DFT results

crystal  symmetry  case  method  result
Ta3AlB8  P6/mmm  -  a learned potential, on slabs that it relaxed and DFT didn't  area-weighted surface energy of the Wulff shape (MLIP-relaxed slabs, no DFT relaxation) 2.29 J m⁻²; area fraction of the dominant facet family in the Wulff shape (MLIP-relaxed slabs, no DFT relaxation) 45 %; equilibrium crystal shape (ECS) flatness (slabs relaxed by ML potential, not DFT) 1.07; equilibrium morphology elongation (slabs optimised with an ML potential, not with DFT) 1; sphericity Ψ of the Wulff construction from slabs optimized with a machine-learned interatomic potential and not with DFT 0.94
Lu3AlO6  Cmc2_1  -  a learned potential, on slabs that it relaxed and DFT didn't  area-weighted surface energy of the Wulff shape (MLIP-relaxed slabs, no DFT relaxation) 1.49 J m⁻²; area fraction of the dominant facet family in the Wulff shape (MLIP-relaxed slabs, no DFT relaxation) 40 %; equilibrium crystal shape (ECS) flatness (slabs relaxed by ML potential, not DFT) 1.16; equilibrium morphology elongation (slabs optimised with an ML potential, not with DFT) 1.32; sphericity Ψ of the Wulff construction from slabs optimized with a machine-learned interatomic potential and not with DFT 0.90
Ba2WO5  Pnma  -  a learned potential, on slabs that it relaxed and DFT didn't  area-weighted surface energy of the Wulff shape (MLIP-relaxed slabs, no DFT relaxation) 0.73 J m⁻²; area fraction of the dominant facet family in the Wulff shape (MLIP-relaxed slabs, no DFT relaxation) 40 %; equilibrium crystal shape (ECS) flatness (slabs relaxed by ML potential, not DFT) 1.05; equilibrium morphology elongation (slabs optimised with an ML potential, not with DFT) 1.49; sphericity Ψ of the Wulff construction from slabs optimized with a machine-learned interatomic potential and not with DFT 0.897
Ga2V4O9  P-3c1  -  a learned potential, on slabs that it relaxed and DFT didn't  area-weighted surface energy of the Wulff shape (MLIP-relaxed slabs, no DFT relaxation) 1.699 J m⁻²; area fraction of the dominant facet family in the Wulff shape (MLIP-relaxed slabs, no DFT relaxation) 45 %; equilibrium crystal shape (ECS) flatness (slabs relaxed by ML potential, not DFT) 1.09; equilibrium morphology elongation (slabs optimised with an ML potential, not with DFT) 1; sphericity Ψ of the Wulff construction from slabs optimized with a machine-learned interatomic potential and not with DFT 0.95
CuGe2As3  Cc  -  a learned potential, on slabs that it relaxed and DFT didn't  area-weighted surface energy of the Wulff shape (MLIP-relaxed slabs, no DFT relaxation) 0.865 J m⁻²; area fraction of the dominant facet family in the Wulff shape (MLIP-relaxed slabs, no DFT relaxation) 20 %; equilibrium crystal shape (ECS) flatness (slabs relaxed by ML potential, not DFT) 1.03; equilibrium morphology elongation (slabs optimised with an ML potential, not with DFT) 1.04; sphericity Ψ of the Wulff construction from slabs optimized with a machine-learned interatomic potential and not with DFT 0.97
Ba5V5O14  P-3m1  -  a learned potential, on slabs that it relaxed and DFT didn't  area-weighted surface energy of the Wulff shape (MLIP-relaxed slabs, no DFT relaxation) 1.05 J m⁻²; area fraction of the dominant facet family in the Wulff shape (MLIP-relaxed slabs, no DFT relaxation) 32 %; equilibrium crystal shape (ECS) flatness (slabs relaxed by ML potential, not DFT) 1; equilibrium morphology elongation (slabs optimised with an ML potential, not with DFT) 1.07; sphericity Ψ of the Wulff construction from slabs optimized with a machine-learned interatomic potential and not with DFT 0.97
HfCuGe  I4/mmm  -  a learned potential, on slabs that it relaxed and DFT didn't  area-weighted surface energy of the Wulff shape (MLIP-relaxed slabs, no DFT relaxation) 1.85 J m⁻²; area fraction of the dominant facet family in the Wulff shape (MLIP-relaxed slabs, no DFT relaxation) 75.9 %; equilibrium crystal shape (ECS) flatness (slabs relaxed by ML potential, not DFT) 1; equilibrium morphology elongation (slabs optimised with an ML potential, not with DFT) 1.03; sphericity Ψ of the Wulff construction from slabs optimized with a machine-learned interatomic potential and not with DFT 0.89
Nb5Ni4P4  I4/m  face: (0 0 1)  a learned potential, on slabs that it relaxed and DFT didn't  area-weighted surface energy of the Wulff shape (MLIP-relaxed slabs, no DFT relaxation) 2.53 J m⁻²; area fraction of the dominant facet family in the Wulff shape (MLIP-relaxed slabs, no DFT relaxation) 24 %; equilibrium crystal shape (ECS) flatness (slabs relaxed by ML potential, not DFT) 1; equilibrium morphology elongation (slabs optimised with an ML potential, not with DFT) 1.03; sphericity Ψ of the Wulff construction from slabs optimized with a machine-learned interatomic potential and not with DFT 0.96; relative area of the {001} form in the equilibrium morphology (slabs optimised with a machine-learning force field, not by DFT) 3.1 %
Y5W2O12  C2/m  -  a learned potential, on slabs that it relaxed and DFT didn't  area-weighted surface energy of the Wulff shape (MLIP-relaxed slabs, no DFT relaxation) 1.40 J m⁻²; area fraction of the dominant facet family in the Wulff shape (MLIP-relaxed slabs, no DFT relaxation) 48 %; equilibrium crystal shape (ECS) flatness (slabs relaxed by ML potential, not DFT) 1.23; equilibrium morphology elongation (slabs optimised with an ML potential, not with DFT) 1.05; sphericity Ψ of the Wulff construction from slabs optimized with a machine-learned interatomic potential and not with DFT 0.91
CuNbO3  C2/m  -  a learned potential, on slabs that it relaxed and DFT didn't  area-weighted surface energy of the Wulff shape (MLIP-relaxed slabs, no DFT relaxation) 0.73 J m⁻²; area fraction of the dominant facet family in the Wulff shape (MLIP-relaxed slabs, no DFT relaxation) 49 %; equilibrium crystal shape (ECS) flatness (slabs relaxed by ML potential, not DFT) 1; equilibrium morphology elongation (slabs optimised with an ML potential, not with DFT) 1.18; sphericity Ψ of the Wulff construction from slabs optimized with a machine-learned interatomic potential and not with DFT 0.899
Ba7Ti2Nb4O21  R-3m  -  a learned potential, on slabs that it relaxed and DFT didn't  area-weighted surface energy of the Wulff shape (MLIP-relaxed slabs, no DFT relaxation) 1.05 J m⁻²; area fraction of the dominant facet family in the Wulff shape (MLIP-relaxed slabs, no DFT relaxation) 29 %; equilibrium crystal shape (ECS) flatness (slabs relaxed by ML potential, not DFT) 1.36; equilibrium morphology elongation (slabs optimised with an ML potential, not with DFT) 1; sphericity Ψ of the Wulff construction from slabs optimized with a machine-learned interatomic potential and not with DFT 0.93
CaFe2O6  P-31m  -  a learned potential, on slabs that it relaxed and DFT didn't  area-weighted surface energy of the Wulff shape (MLIP-relaxed slabs, no DFT relaxation) 0.88 J m⁻²; area fraction of the dominant facet family in the Wulff shape (MLIP-relaxed slabs, no DFT relaxation) 89 %; equilibrium crystal shape (ECS) flatness (slabs relaxed by ML potential, not DFT) 1.09; equilibrium morphology elongation (slabs optimised with an ML potential, not with DFT) 1; sphericity Ψ of the Wulff construction from slabs optimized with a machine-learned interatomic potential and not with DFT 0.91
ScTi  P-6m2  -  a learned potential, on slabs that it relaxed and DFT didn't  area-weighted surface energy of the Wulff shape (MLIP-relaxed slabs, no DFT relaxation) 1.754 J m⁻²; area fraction of the dominant facet family in the Wulff shape (MLIP-relaxed slabs, no DFT relaxation) 26 %; equilibrium crystal shape (ECS) flatness (slabs relaxed by ML potential, not DFT) 1; equilibrium morphology elongation (slabs optimised with an ML potential, not with DFT) 1.04; sphericity Ψ of the Wulff construction from slabs optimized with a machine-learned interatomic potential and not with DFT 0.98
TlCu2O2  Imma  -  a learned potential, on slabs that it relaxed and DFT didn't  area-weighted surface energy of the Wulff shape (MLIP-relaxed slabs, no DFT relaxation) 0.754 J m⁻²; area fraction of the dominant facet family in the Wulff shape (MLIP-relaxed slabs, no DFT relaxation) 27 %; equilibrium crystal shape (ECS) flatness (slabs relaxed by ML potential, not DFT) 1.02; equilibrium morphology elongation (slabs optimised with an ML potential, not with DFT) 1.05; sphericity Ψ of the Wulff construction from slabs optimized with a machine-learned interatomic potential and not with DFT 0.94
Zr2NiP  P2_1/m  -  a learned potential, on slabs that it relaxed and DFT didn't  area-weighted surface energy of the Wulff shape (MLIP-relaxed slabs, no DFT relaxation) 2.07 J m⁻²; area fraction of the dominant facet family in the Wulff shape (MLIP-relaxed slabs, no DFT relaxation) 29.9 %; equilibrium crystal shape (ECS) flatness (slabs relaxed by ML potential, not DFT) 1.01; equilibrium morphology elongation (slabs optimised with an ML potential, not with DFT) 1.02; sphericity Ψ of the Wulff construction from slabs optimized with a machine-learned interatomic potential and not with DFT 0.93
Ti2Zn2In  Cmmm  face: (0 1 0)  a learned potential, on slabs that it relaxed and DFT didn't  area-weighted surface energy of the Wulff shape (MLIP-relaxed slabs, no DFT relaxation) 1.70 J m⁻²; area fraction of the dominant facet family in the Wulff shape (MLIP-relaxed slabs, no DFT relaxation) 36 %; equilibrium crystal shape (ECS) flatness (slabs relaxed by ML potential, not DFT) 1.053; equilibrium morphology elongation (slabs optimised with an ML potential, not with DFT) 1.07; sphericity Ψ of the Wulff construction from slabs optimized with a machine-learned interatomic potential and not with DFT 0.95; relative area of the {010} form in the equilibrium morphology (slabs optimised with a machine-learning force field, not by DFT) 3 %
In4SbSe3  I4/mmm  face: (0 0 1)  a learned potential, on slabs that it relaxed and DFT didn't  area-weighted surface energy of the Wulff shape (MLIP-relaxed slabs, no DFT relaxation) 0.44 J m⁻²; area fraction of the dominant facet family in the Wulff shape (MLIP-relaxed slabs, no DFT relaxation) 59 %; equilibrium crystal shape (ECS) flatness (slabs relaxed by ML potential, not DFT) 1; equilibrium morphology elongation (slabs optimised with an ML potential, not with DFT) 1.01; sphericity Ψ of the Wulff construction from slabs optimized with a machine-learned interatomic potential and not with DFT 0.93; relative area of the {001} form in the equilibrium morphology (slabs optimised with a machine-learning force field, not by DFT) 10.8 %
Ta2Ga  I4/mcm  -  a learned potential, on slabs that it relaxed and DFT didn't  area-weighted surface energy of the Wulff shape (MLIP-relaxed slabs, no DFT relaxation) 2.81 J m⁻²; area fraction of the dominant facet family in the Wulff shape (MLIP-relaxed slabs, no DFT relaxation) 29 %; equilibrium crystal shape (ECS) flatness (slabs relaxed by ML potential, not DFT) 1.07; equilibrium morphology elongation (slabs optimised with an ML potential, not with DFT) 1; sphericity Ψ of the Wulff construction from slabs optimized with a machine-learned interatomic potential and not with DFT 0.98
La15Ni8O32  Cm  -  a learned potential, on slabs that it relaxed and DFT didn't  area-weighted surface energy of the Wulff shape (MLIP-relaxed slabs, no DFT relaxation) 1.346 J m⁻²; area fraction of the dominant facet family in the Wulff shape (MLIP-relaxed slabs, no DFT relaxation) 17 %; equilibrium crystal shape (ECS) flatness (slabs relaxed by ML potential, not DFT) 1.03; equilibrium morphology elongation (slabs optimised with an ML potential, not with DFT) 1.04; sphericity Ψ of the Wulff construction from slabs optimized with a machine-learned interatomic potential and not with DFT 0.95
NiIrO4  Cmmm  face: (3 1 1)  a learned potential, on slabs that it relaxed and DFT didn't  area-weighted surface energy of the Wulff shape (MLIP-relaxed slabs, no DFT relaxation) 1.333 J m⁻²; area fraction of the dominant facet family in the Wulff shape (MLIP-relaxed slabs, no DFT relaxation) 40 %; equilibrium crystal shape (ECS) flatness (slabs relaxed by ML potential, not DFT) 1.5; equilibrium morphology elongation (slabs optimised with an ML potential, not with DFT) 1.1; sphericity Ψ of the Wulff construction from slabs optimized with a machine-learned interatomic potential and not with DFT 0.88; relative area of the {311} form in the equilibrium morphology (slabs optimised with a machine-learning force field, not by DFT) 23 %
ScZr2Bi  Cmcm  -  a learned potential, on slabs that it relaxed and DFT didn't  area-weighted surface energy of the Wulff shape (MLIP-relaxed slabs, no DFT relaxation) 1.27 J m⁻²; area fraction of the dominant facet family in the Wulff shape (MLIP-relaxed slabs, no DFT relaxation) 36 %; equilibrium crystal shape (ECS) flatness (slabs relaxed by ML potential, not DFT) 1.537; equilibrium morphology elongation (slabs optimised with an ML potential, not with DFT) 1.01; sphericity Ψ of the Wulff construction from slabs optimized with a machine-learned interatomic potential and not with DFT 0.90
BiMg2O2(PO4)  Cmcm  -  a learned potential, on slabs that it relaxed and DFT didn't  area-weighted surface energy of the Wulff shape (MLIP-relaxed slabs, no DFT relaxation) 0.98 J m⁻²; area fraction of the dominant facet family in the Wulff shape (MLIP-relaxed slabs, no DFT relaxation) 54 %; equilibrium crystal shape (ECS) flatness (slabs relaxed by ML potential, not DFT) 1.01; equilibrium morphology elongation (slabs optimised with an ML potential, not with DFT) 1.203; sphericity Ψ of the Wulff construction from slabs optimized with a machine-learned interatomic potential and not with DFT 0.92
VMo2O6  P42/mnm  -  a learned potential, on slabs that it relaxed and DFT didn't  area-weighted surface energy of the Wulff shape (MLIP-relaxed slabs, no DFT relaxation) 1.33 J m⁻²; area fraction of the dominant facet family in the Wulff shape (MLIP-relaxed slabs, no DFT relaxation) 42 %; equilibrium crystal shape (ECS) flatness (slabs relaxed by ML potential, not DFT) 1; equilibrium morphology elongation (slabs optimised with an ML potential, not with DFT) 1.29; sphericity Ψ of the Wulff construction from slabs optimized with a machine-learned interatomic potential and not with DFT 0.92
Sc3AlO6  R-3  -  a learned potential, on slabs that it relaxed and DFT didn't  area-weighted surface energy of the Wulff shape (MLIP-relaxed slabs, no DFT relaxation) 1.70 J m⁻²; area fraction of the dominant facet family in the Wulff shape (MLIP-relaxed slabs, no DFT relaxation) 39 %; equilibrium crystal shape (ECS) flatness (slabs relaxed by ML potential, not DFT) 1.07; equilibrium morphology elongation (slabs optimised with an ML potential, not with DFT) 1; sphericity Ψ of the Wulff construction from slabs optimized with a machine-learned interatomic potential and not with DFT 0.925
MgFeGaO4  P4_122  -  a learned potential, on slabs that it relaxed and DFT didn't  area-weighted surface energy of the Wulff shape (MLIP-relaxed slabs, no DFT relaxation) 1.793 J m⁻²; area fraction of the dominant facet family in the Wulff shape (MLIP-relaxed slabs, no DFT relaxation) 29 %; equilibrium crystal shape (ECS) flatness (slabs relaxed by ML potential, not DFT) 1; equilibrium morphology elongation (slabs optimised with an ML potential, not with DFT) 1.07; sphericity Ψ of the Wulff construction from slabs optimized with a machine-learned interatomic potential and not with DFT 0.97
Er4SiSe3  I4/mmm  face: (0 0 1)  a learned potential, on slabs that it relaxed and DFT didn't  area-weighted surface energy of the Wulff shape (MLIP-relaxed slabs, no DFT relaxation) 0.90 J m⁻²; area fraction of the dominant facet family in the Wulff shape (MLIP-relaxed slabs, no DFT relaxation) 60 %; equilibrium crystal shape (ECS) flatness (slabs relaxed by ML potential, not DFT) 1; equilibrium morphology elongation (slabs optimised with an ML potential, not with DFT) 1.05; sphericity Ψ of the Wulff construction from slabs optimized with a machine-learned interatomic potential and not with DFT 0.82; relative area of the {001} form in the equilibrium morphology (slabs optimised with a machine-learning force field, not by DFT) 30.6 %
Rb2V3O8  P4bm  -  a learned potential, on slabs that it relaxed and DFT didn't  area-weighted surface energy of the Wulff shape (MLIP-relaxed slabs, no DFT relaxation) 0.60 J m⁻²; area fraction of the dominant facet family in the Wulff shape (MLIP-relaxed slabs, no DFT relaxation) 60 %; equilibrium crystal shape (ECS) flatness (slabs relaxed by ML potential, not DFT) 1.47; equilibrium morphology elongation (slabs optimised with an ML potential, not with DFT) 1; sphericity Ψ of the Wulff construction from slabs optimized with a machine-learned interatomic potential and not with DFT 0.90
Ba7Sn(BO3)6  R-3  -  a learned potential, on slabs that it relaxed and DFT didn't  area-weighted surface energy of the Wulff shape (MLIP-relaxed slabs, no DFT relaxation) 0.91 J m⁻²; area fraction of the dominant facet family in the Wulff shape (MLIP-relaxed slabs, no DFT relaxation) 43 %; equilibrium crystal shape (ECS) flatness (slabs relaxed by ML potential, not DFT) 1; equilibrium morphology elongation (slabs optimised with an ML potential, not with DFT) 1.06; sphericity Ψ of the Wulff construction from slabs optimized with a machine-learned interatomic potential and not with DFT 0.934
SnTe5  P2/m  -  a learned potential, on slabs that it relaxed and DFT didn't  area-weighted surface energy of the Wulff shape (MLIP-relaxed slabs, no DFT relaxation) 0.33 J m⁻²; area fraction of the dominant facet family in the Wulff shape (MLIP-relaxed slabs, no DFT relaxation) 25 %; equilibrium crystal shape (ECS) flatness (slabs relaxed by ML potential, not DFT) 1.18; equilibrium morphology elongation (slabs optimised with an ML potential, not with DFT) 1.029; sphericity Ψ of the Wulff construction from slabs optimized with a machine-learned interatomic potential and not with DFT 0.94
CuIn3Se5  P1  -  a learned potential, on slabs that it relaxed and DFT didn't  area-weighted surface energy of the Wulff shape (MLIP-relaxed slabs, no DFT relaxation) 0.64 J m⁻²; area fraction of the dominant facet family in the Wulff shape (MLIP-relaxed slabs, no DFT relaxation) 16 %; equilibrium crystal shape (ECS) flatness (slabs relaxed by ML potential, not DFT) 1.05; equilibrium morphology elongation (slabs optimised with an ML potential, not with DFT) 1.26; sphericity Ψ of the Wulff construction from slabs optimized with a machine-learned interatomic potential and not with DFT 0.943
Cu2CdO4  I4_1/a  -  a learned potential, on slabs that it relaxed and DFT didn't  area-weighted surface energy of the Wulff shape (MLIP-relaxed slabs, no DFT relaxation) 1.52 J m⁻²; area fraction of the dominant facet family in the Wulff shape (MLIP-relaxed slabs, no DFT relaxation) 19 %; equilibrium crystal shape (ECS) flatness (slabs relaxed by ML potential, not DFT) 1; equilibrium morphology elongation (slabs optimised with an ML potential, not with DFT) 1.16; sphericity Ψ of the Wulff construction from slabs optimized with a machine-learned interatomic potential and not with DFT 0.963
ScNiGa  Pnma  -  a learned potential, on slabs that it relaxed and DFT didn't  area-weighted surface energy of the Wulff shape (MLIP-relaxed slabs, no DFT relaxation) 1.76 J m⁻²; area fraction of the dominant facet family in the Wulff shape (MLIP-relaxed slabs, no DFT relaxation) 30 %; equilibrium crystal shape (ECS) flatness (slabs relaxed by ML potential, not DFT) 1.17; equilibrium morphology elongation (slabs optimised with an ML potential, not with DFT) 1.02; sphericity Ψ of the Wulff construction from slabs optimized with a machine-learned interatomic potential and not with DFT 0.95